Simulation summary

We ran rev-vdW-DF2 on HNEtMe adsorbed on Ir(111), with a quarter layer of O in fcc hollows (2×2) (coverage 0.98 per nm², intact) and found that its shortest bond from adsorbate N to surface Ir is 2.23 angstrom.